{"formula": "orthorhombic ZrCoGe3", "sg": "Pbcm", "xc": "DFT (r2SCAN)", "Zr 4d partial density of states at the Fermi level per eV per Zr atom": 0.58, "Co 3d partial density of states at the Fermi level per eV per Co atom": 0.79, "Ge 4s partial density of states at the Fermi level per eV per Ge atom": 0.025, "Ge 4p partial density of states at the Fermi level per eV per Ge atom": 0.21}
{"formula": "orthorhombic YNi5Al7", "sg": "Imm2", "xc": "DFT (r2SCAN)", "reflectance at a wavelength of 450 nm [%]": 49, "reflectance at a wavelength of 550 nm [%]": 47, "reflectance at a wavelength of 633 nm [%]": 51, "reflectance at a wavelength of 650 nm [%]": 52}
{"formula": "CaPd6As4", "sg": "P-6m2", "xc": "DFT (r2SCAN)", "Vzz(Ca) [×10²¹ V/m²]": -1.33, "EFG asymmetry parameter η at the Ca site": 0.00, "Ca quadrupolar coupling constant CQ (absolute value) [MHz]": 1.31, "highest nuclear quadrupole resonance frequency of calcium [MHz]": 0.281}
{"formula": "wurtzite BeS", "sg": "P63mc", "xc": "DFT (r2SCAN)", "energy separation between the two highest valence bands [eV]": 0.00}
{"formula": "tetragonal SrMnRhGe2", "sg": "I-4m2", "xc": "DFT (r2SCAN)", "electron occupation of the 3d subshell per manganese atom": 5.6, "occupied Mn 3d band center relative to the Fermi level [eV]": -2.99, "electron occupation of the 4d subshell per rhodium atom": 8.5, "occupied Rh 4d band center relative to the Fermi level [eV]": -2.70, "electron occupation of the 4s subshell per germanium atom": 1.5, "occupied Ge 4s band center relative to the Fermi level [eV]": -8.92}
{"formula": "TlBiMn2Cl8", "sg": "P-1", "xc": "r2SCAN+U+rVV10", "formation enthalpy [eV per atom]": -1.33}
{"formula": "monoclinic K2CdCrCl6", "sg": "P2_1/c", "xc": "r2SCAN+U+rVV10", "energy above the convex hull [meV per atom]": 25, "theoretical density [g/cc]": 3.02}
{"formula": "rhombohedral LiBi2MnO6", "sg": "R3", "xc": "r2SCAN+U", "Mn spin moment magnitude (with SOC) [μB]": 2.53}